Simulation summary

Compound  System  Method  Remark  Result
H-capped diamond(111), each top C atom bonded to exactly one H  ordered monolayer of the alkene C8H8 (C-H* + R-CH=CH2 → C-CH2CH2R*, R = phenyl), surface density 4.56 molecules per nm², 2 in each cell  rev-vdW-DF2  -  mean number of bonds to the surface 1 per molecule; mean bond length from the molecule's C to the surface's C 1.59 Å
adsorbate-free rutile-type SnO2(110)  ordered monolayer of the phosphonic acid C6H7O3P (R-PO(OH)2 → RPO3H* + H*, R = phenyl, H* on a surface anion), surface density 4.66 molecules per nm², 2 in each cell  rev-vdW-DF2  sensitive to the slab's thickness; not every molecule is bonded to the surface; protons moved, so the layer isn't quite the equation's product  mean number of bonds to the surface 1 per molecule; mean bond length from the molecule's O to the surface's Sn 2.15 Å
clean (110) facet of NiAl  ordered monolayer of the thiol C12H10S (R-SH → RS* + ½ H2, R = biphenyl-4-yl), surface density 3.46 molecules per nm², 2 in each cell  rev-vdW-DF2  -  mean number of bonds to the surface 3.5 per molecule; mean bond length from the molecule's S to the surface's Ni 2.27 Å; mean bond length from the molecule's S to the surface's Al 2.64 Å
pristine m-WO3(001)  ordered monolayer of the carboxylic acid C8H8O2 (R-COOH → RCOO* + H*, R = benzyl, H* on a surface anion), surface density 1.84 molecules per nm², 1 in each cell  rev-vdW-DF2  protons moved, so the layer isn't quite the equation's product  mean number of bonds to the surface 1 per molecule; bond length from the molecule's O to the surface's W 2.21 Å
adsorbate-free α-Al2O3(0001)  ordered monolayer of the carboxylic acid C7HF5O2 (R-COOH → RCOO* + H*, R = pentafluorophenyl, H* on a surface anion), surface density 2.04 molecules per nm², 2 in each cell  rev-vdW-DF2  a surface atom has sunk, which raises the work function, and another form may be as low  mean number of bonds to the surface 2 per molecule; mean bond length from the molecule's O to the surface's Al 1.86 Å; bond length from the molecule's F to the surface's Al 2.04 Å
clean Au(111)  ordered monolayer of the alkyne C8H6 (R-C≡CH → RCC* + ½ H2, R = phenyl), surface density 3.92 molecules per nm², 2 in each cell  rev-vdW-DF2  without the herringbone reconstruction  mean number of bonds to the surface 3 per molecule; mean bond length from the molecule's C to the surface's Au 2.24 Å
clean W(110)  ordered monolayer of the phosphonic acid C7H9O3P (R-PO(OH)2 → RPO3H* + ½ H2, R = benzyl), surface density 4.72 molecules per nm², 2 in each cell  rev-vdW-DF2  -  mean number of bonds to the surface 2.5 per molecule; mean bond length from the molecule's O to the surface's W 2.22 Å